Simulation summary

## ZrPt9Ga2 in P4/mmm
DFT (r2SCAN) results
remark: metallic, and in good metals electrons carry most of the heat
bulk/shear modulus ratio: 2.95
longitudinal sound velocity vL: 4.39 km s⁻¹
shear-wave speed cs: 2.12 km s⁻¹
average sound velocity: 2.38 km s⁻¹
Debye temperature: 285 K
κph,min: 0.78 W m-1 K-1

## Y3Pd3Zn8 in Immm
DFT (r2SCAN) results
remark: metallic, and in good metals electrons carry most of the heat
bulk/shear modulus ratio: 2.66
longitudinal sound velocity vL: 4.36 km s⁻¹
shear-wave speed cs: 2.18 km s⁻¹
average sound velocity: 2.45 km s⁻¹
Debye temperature: 281 K
κph,min: 0.72 W m-1 K-1